formula & space group & system & theory & remark & result & experiment \\
\hline
triclinic Na$_{2}$KPO$_{4}$ & #2 & - & r²SCAN+rVV10 & - & volume 13.6 Å³ per atom & - \\
GaTeBr & P3m1 & - & r²SCAN+rVV10 & - & density 4.77 g/cm³; energy above competing phases 23 meV/atom; cohesive energy 2.99 eV/atom & GaTeBr (phase not stated): density = 4.83 g/cm³ \\
orthorhombic CaLiN & #62 & temperature: 300 & Boltzmann equation in PET-MAD, on a structure that the potential relaxed and DFT didn't & - & share of the lattice thermal conductivity that is tunnelling between modes at 300 K by the Boltzmann equation in a learned potential 4 %; share of the heat-carrying phonons' scattering that is by four-phonon collisions at 300 K by the Boltzmann equation in a learned potential 4 %; free path beyond which half of the heat is carried at 300 K by the Boltzmann equation in a learned potential 22.3 nm & - \\
cubic Au$_{5}$Sr & #216 & - & r²SCAN, from the optical spectrum & - & plasma energy of the free electrons 4.33 eV & - \\
trigonal Pd$_{2}$Sb$_{2}$S$_{5}$ & #164 & - & r2SCAN meta-GGA & - & width of the hyperbolic range of photon energy 0.00 eV; chroma C* 4; lightness L* 74; redness a* -4; yellowness b* -1; least plasma energy over polarisations 0.86 eV & - \\
Sm3GaN & Pm-3m & - & r2SCAN meta-GGA & 4f moments left out & net moment 0.00 μB per atom & - \\
Ca3InSb3 & Cm & - & BEEF-vdW & - & energy of formation -0.78 eV per atom & - \\
rhombohedral AuNaF$_{2}$ & #166 & - & r²SCAN, averaged at 300 K & - & mean hole mass 0.94 mₑ & - \\
AcF3 & P63/mmc & - & r²SCAN+rVV10 & - & volume 15.0 Å³ per atom & - \\
orthorhombic antimonyl bromide & #62 & - & HSE06 hybrid DFT & - & calculated least direct gap 2.62 eV & - \\
Cu3Cl4 & I-42m & - & B3LYP & - & density 3.35 g/cm³ & - \\
orthorhombic Ni$_{3}$Cs$_{2}$Se$_{4}$ & #69 & - & r²SCAN, of the electrons alone, at long wavelengths & - & birefringence 0.672; refractive index 2.653 & - \\